First-principles data

TaNbTiVSe$_8$ [P$\bar{1}$]; DFT (PBE); calculated band gap: 0.0 eV